Simulation summary

NbRb3O4 [I-42m] by SevenNet-l3i5 (machine-learned potential) => volume 25.1 A^3/atom
IrCo2Nb [Fm-3m] by TM => total magnetic moment per atom 0.84 μB/atom
dimagnesium titanate [Imma], external pressure of 4 GPa by HSE06 hybrid DFT => a-axis lattice constant 5.827 Å, lattice parameter b 11.95 Å, c 8.365 Å, density 3.660 g/cc, mean nearest-neighbour (NN) spacing 1.887 Å, minimum first-shell distance around Mg 2.019 Å [measured: Mg2TiO4 (spinel, Fd-3m) at ambient pressure: density = 3.53 g/cm³ (X-ray density)]
Al4IrCaSi2 [P4/mmm], under +2.4% shear between [100] and [001] by DFT-LDA => theoretical band gap 0.00 eV
Al3InP2SbAs [Cm] by r2SCAN meta-GGA => orientationally averaged effective hole mass (harmonic average) 0.256 m₀
Sc2Pt6B [Fm-3m] by GGA-PBEsol (remark: doubtful: the cell is unstable against strain in DFT) => C11 266.0 GPa, C12 198.7 GPa, C44 -75.32 GPa
α-quartz SiO2 [P3221] by GGA-PBEsol => theoretical band gap 5.70 eV [measured: band gap = 9.0 eV (quartz, approximate)]
Pd4Pt3 [R3], cell parameters taken from Pt3Ni4 by HSE06 hybrid DFT => theoretical band gap 0.00 eV
CuCo2Hf2 [P4/mbm], cell parameters taken from Hf2Co2Au by HSE06 hybrid DFT => average DOS within approximately ±0.2 eV of the Fermi level 0.523 states/eV per atom
InGeP [P3m1] by DFT-LDA (remark: doubtful: it includes the strain energy of another functional's geometry) => energy per atom referenced to the P63mc structure -46.95 meV atom⁻¹
cubic Laves phase PbAu2, -1% equibiaxial strain in (001) by DFT-LDA => lowest zone-center optical phonon frequency (negative if imaginary) -31.97 cm-1
Mg2Ti4CN [P-3m1], -3% uniaxial strain along [0001], other dimensions held by GGA-PBEsol => theoretical band gap 0.00 eV
IrCoF6 [P3] by PET-OMat-S (machine-learned potential) => volume 13.1 A^3/atom
Al5Rh2Ti [Cm] by SevenNet-l3i5 (machine-learned potential) (remark: without LO-TO splitting) => maximum zone-center phonon frequency (no LO-TO splitting) 408 cm-1
COTe [R3m], at 0.5 GPa by rVV10 => orientationally averaged effective hole mass (harmonic average) 1.297 m₀
RuSr2LiO6 [I4/m] by GGA-PBEsol (remark: doubtful) => shear modulus (VRH average) 37.12 GPa, VRH-averaged elastic modulus E 98.79 GPa, C11 174.7 GPa, C12 51.74 GPa, C13 73.68 GPa, C33 130.2 GPa
Bi4P4Se8TeS3 [Pm] by rev-vdW-DF2 => density 5.885 g/cc, mean nearest-neighbour (NN) spacing 2.544 Å, a-axis lattice constant 7.114 Å, lattice parameter b 3.900 Å, c 18.67 Å, conventional unit cell angle β 98.49 degrees
Cu7CdO8 [P3m1] by PET-OMat-S (machine-learned potential) => volume 12.2 A^3/atom
CdEu2AsSb [Cmc21] by PET-OMat-S (machine-learned potential) => lowest zone-center optical phonon frequency (negative if imaginary) 39.71 cm-1
Co8W2TiTa [P3m1] by r2SCAN meta-GGA => density 12.43 g/cc, mean nearest-neighbour (NN) spacing 2.443 Å, a-axis lattice constant 4.655 Å, c 7.606 Å, mean bond length between the Ti site and its 16 nearest neighbours 2.752 Å
PbGeSeO6 [P312], [0001] axis strained uniaxially by -1.5% by GGA-PBEsol => strain energy per atom 1.087 meV atom⁻¹, σ (uniaxial, tension positive) -1.800 GPa
Ag3Cl5 [C2/m], uniaxially strained by +3% along [010], zero transverse strain by PET-OMat-S (machine-learned potential) (remark: doubtful: it relaxed to a cell whose proportions differ from the given one's by over 8%) => strain energy per atom 0.535 meV atom⁻¹, σ (uniaxial, tension positive) 0.211 GPa
Co3AlSc2 [R-3m] by r2SCAN meta-GGA => formation enthalpy -0.30 eV/atom
Cs2PbF6 [Fm-3m], on the lattice of Cs2SnF6 by GW (G₀W₀@HSE06) => theoretical lowest direct bandgap 8.063 eV